Computed values

According to r2SCAN meta-GGA, hexagonal Y<sub>3</sub>Mg<sub>3</sub>CuAu<sub>2</sub> (P-62m) has a nearest neighbours (Mg–Cu) of 2.70 Å, a nearest neighbours (Mg–Au) of 2.97 Å and a nearest neighbours (Y–Au) of 3.04 Å.
At the r2SCAN meta-GGA level, orthorhombic Y<sub>3</sub>Fe (Pnma) shows a nearest neighbours (Y–Fe) of 2.73 Å.
According to r2SCAN+rVV10, triclinic C<sub>14</sub>H<sub>18</sub>N<sub>4</sub>O<sub>4</sub>S<sub>2</sub> (P-1) has a nearest neighbours (H–O) of 1.01 Å, a nearest neighbours (C–H) of 1.08 Å, a nearest neighbours (C–N) of 1.16 Å, a nearest neighbours (C–C) of 1.38 Å and a nearest neighbours (O–S) of 1.53 Å.
According to r2SCAN meta-GGA, orthorhombic VCo<sub>6</sub>Zn<sub>5</sub> (Cmmm) has a nearest neighbours (V–Co) of 2.45 Å and a nearest neighbours (Co–Zn) of 2.46 Å.